Calculated properties

Crystal; Symmetry; System; Functional; Remark; Result; measured
ScZrIn; P63/mmc; (10-10) surface, 4.3 Å film; rev-vdW-DF2; doubtful: it includes the strain energy of another functional's geometry; surface energy per unit area 1.54 J/m²; -
Hf2S8TaZr; P2/m; La incorporated on the Hf sublattice (site 1 of 2), 1 in 4; OFR2; doubtful: it includes the strain energy of another functional's geometry; substitution energy 1.33 eV; -
Zr2Mo3WO16; P1; -; DFT (PBEsol); -; "median energy of optical transitions 6.404 eV; ΔE_mix vs. C2/c ZrMo2O8 and C2/c ZrW2O8 2.276 meV atom⁻¹"; -
S2Sc3Se (001); Immm; 5.6 Å film; HSE06 hybrid DFT; doubtful: it includes the strain energy of another functional's geometry; surface energy per unit area 1.17 J/m²; -
CuIn4Pd2 (10-11); R-3m; 3.6 Å film; r2SCAN meta-GGA; doubtful; DOS within ~0.2 eV of EF 0.478 states/eV per atom; -
PdTa (100); P4/nmm; 4.9 Å film; EAM (force field); -; surface energy per unit area 1.97 J/m²; -
NaAlI4 (sodium tetraiodoaluminate); I-4; (100) surface plane, 7.1 Å film; r2SCAN meta-GGA; -; ionization potential (IP) 6.84 eV; -
SiO2; P6322; -; vdW-DF-cx; -; "calculated width of the largest electronic gap close to EF 6.740 eV; calculated energy gap between occupied and unoccupied states 6.740 eV"; SiO2 (amorphous, fused silica): band gap = 8.9 eV